intermetallic Co₂Rh₄Ni₅ in P1̄, #2 | MACE-MPA-0 (machine-learned potential) | energy of formation: 0.0 eV per atom
Pt6Ag2Zn in Fmmm | r2SCAN+SOC (remark: doubtful: it includes the strain energy of another functional's geometry) | energy of formation: -0.1 eV per atom
Nb8Ni3Pt in C2/m | PBEsol | energy of formation: -0.2 eV per atom
germanium ditelluride (GeTe₂) in P4₁2₁2, #92 | revTPSS (remark: doubtful: it includes the strain energy of another functional's geometry) | energy of formation: 0.0 eV per atom
lead tin telluride (PbSnTe₂) in R3m, #160 | PBEsol | energy of formation: -0.3 eV per atom
intermetallic Fe₇Pt₆Pd in P4/mmm, #123 | LDA (remark: doubtful: it includes the strain energy of another functional's geometry) | energy of formation: -0.1 eV per atom
potassium indium chloride (KInCl₃) in R3̄, #148 | r2SCAN+rVV10 | energy of formation: -1.7 eV per atom
Hf3SnO8 in P2 | HSE06 | energy of formation: -3.2 eV per atom
Zr2Nb2BiSb in Cmcm | HSE06 | energy of formation: -0.5 eV per atom
intermetallic V₅Tl in Cmmm, #65 | PET-OMat-S (machine-learned potential) | energy of formation: 0.2 eV per atom
hafnium nickel phosphide (Hf₄Ni₃P₈) in P4̄m2, #115 | r2SCAN-L (remark: doubtful: it includes the strain energy of another functional's geometry) | energy of formation: -0.9 eV per atom
Cd5 S1 Se2 Te2 in Cm, #8 | PBEsol | energy of formation: -0.5 eV per atom
Ba2Au6AgZn in C2/m | r2SCAN | energy of formation: -0.5 eV per atom
Sc3Si5 in P-62m | PET-OMAD-S (machine-learned potential) | energy of formation: -0.7 eV per atom [observed: Sc3Si5 (AlB2 type, P6/mmm): formation enthalpy -569 kJ/mol (298 K)]
intermetallic Nb₂RuCo₃ in P6₃/mmc, #194 | r2SCAN+rVV10 (remark: doubtful: it includes the strain energy of another functional's geometry) | energy of formation: -0.1 eV per atom
ytterbium silver mercury germanide (Yb₃Ag₂HgGe₃) in Amm2, #38 | r2SCAN | energy of formation: -0.6 eV per atom
Co2Al5 in P63/mmc | TM (remark: doubtful: it includes the strain energy of another functional's geometry) | energy of formation: -0.4 eV per atom [observed: formation enthalpy -70 kcal/mol (298 K)]
BeZnHg3Te5 in P1 | SevenNet-l3i5 (machine-learned potential) | energy of formation: -0.3 eV per atom
intermetallic Ti₄Ir₂Co in R3̄m, #166 | MACE-MPA-0 (machine-learned potential) | energy of formation: -0.6 eV per atom
Cl1 Cs1 F2 in C2/m, #12 | PBEsol+D3 (remark: doubtful: it includes the strain energy of another functional's geometry) | energy of formation: -1.8 eV per atom
Pd8SeS in P-4 | PBEsol | energy of formation: -0.2 eV per atom
intermetallic Sc₃Rh in Pnma, #62 | PET-OMat-S (machine-learned potential) | energy of formation: -0.5 eV per atom
La6PtSe5 in C2/m | vdW-DF3-opt1 (remark: doubtful: it includes the strain energy of another functional's geometry) | energy of formation: -1.9 eV per atom
intermetallic Pd₂Co₃NiSn₈ in P1, #1 | N12 (remark: doubtful: it includes the strain energy of another functional's geometry) | energy of formation: -0.4 eV per atom
palladium tin selenide (PdSnSe₄) in P2/m, #10 | LDA (remark: doubtful: it includes the strain energy of another functional's geometry) | energy of formation: -0.3 eV per atom
intermetallic Co₂Ni₃Cu₂ in Cm, #8 | HSE06 (remark: doubtful) | energy of formation: 0.0 eV per atom
V8AlGe2 in C2/m | PBEsol | energy of formation: -0.3 eV per atom
niobium tungsten silicide (Nb₄WSi₃) in I4/mcm, #140 | r2SCAN+SOC (remark: doubtful: it includes the strain energy of another functional's geometry) | energy of formation: -0.6 eV per atom
actinium zinc vanadium nitride (AcZn₂VN₄) in I4̄2m, #121 | SevenNet-0 (machine-learned potential) | energy of formation: -0.7 eV per atom
Bi4 Br2 Ca4 Cl1 I1 O8 in P1, #1 | HSE06 | energy of formation: -2.0 eV per atom
Ge1 N16 Si6 Sn5 in P1, #1 | PBEsol (remark: doubtful: two programs disagree under PBEsol) | energy of formation: -0.5 eV per atom
intermetallic CsRbSn₂Bi₂ in Cm, #8 | r2SCAN | energy of formation: -0.4 eV per atom